First-principles data

We ran PET-OMAD-S (machine-learned potential) on rock-salt BaO (Fm-3m) and found that its Poisson's ratio (Hill average) is 0.277, its longitudinal speed of sound in a polycrystal is 4.503 km/s, its transverse speed of sound in a polycrystal is 2.502 km/s and its elastic Debye temperature is 301.1 K. As measured, it has a Poisson's ratio of 0.282 (rock salt, 280 K, adiabatic, Hill average of single-crystal constants, ultrasonic pulse), a longitudinal speed of sound of 4.528 km/s (rock salt, 296 K, adiabatic, Hill average of single-crystal constants, ultrasonic pulse), a transverse speed of sound of 2.473 km/s (rock salt, 280 K, adiabatic, Hill average of single-crystal constants, ultrasonic pulse) and a Debye temperature of 291 K (NaCl structure, from elastic constants, from measured elastic constants).
When Ni2CuAg5 (P2/m) is calculated with GGA-PBEsol, the Poisson's ratio (Hill average) is 0.351, the longitudinal speed of sound in a polycrystal is 4.469 km/s, the transverse speed of sound in a polycrystal is 2.139 km/s and the elastic Debye temperature is 293.8 K.
We ran GGA-PBEsol on ordered Mg0.25Cd0.75Se (P-43m) and found that its Poisson's ratio (Hill average) is 0.364, its longitudinal speed of sound in a polycrystal is 3.742 km/s, its transverse speed of sound in a polycrystal is 1.729 km/s and its elastic Debye temperature is 191.6 K.
We ran GGA-PBEsol on Ba2NiCu (Amm2) and found that its Poisson's ratio (Hill average) is 0.257, its longitudinal speed of sound in a polycrystal is 2.334 km/s, its transverse speed of sound in a polycrystal is 1.335 km/s and its elastic Debye temperature is 144.1 K.
When ScIr3C (Pm-3m) is calculated with GGA-PBEsol, the Poisson's ratio (Hill average) is 0.364, the longitudinal speed of sound in a polycrystal is 5.040 km/s, the transverse speed of sound in a polycrystal is 2.334 km/s and the elastic Debye temperature is 326.7 K.
We ran HSEsol on Pd7Sb (Fm-3m) and found that its Poisson's ratio (Hill average) is 0.429, its longitudinal speed of sound in a polycrystal is 4.408 km/s, its transverse speed of sound in a polycrystal is 1.552 km/s and its elastic Debye temperature is 213.1 K.
We ran HSE06 on TiNbMo4 (F-43m) and found that its Poisson's ratio (Hill average) is 0.353, its longitudinal speed of sound in a polycrystal is 6.190 km/s, its transverse speed of sound in a polycrystal is 2.948 km/s and its elastic Debye temperature is 386.3 K.
When ordered RbMg0.5Cd0.5F3 (Fm-3m) is calculated with GGA-PBEsol, the Poisson's ratio (Hill average) is 0.287, the longitudinal speed of sound in a polycrystal is 4.886 km/s, the transverse speed of sound in a polycrystal is 2.672 km/s and the elastic Debye temperature is 359.1 K.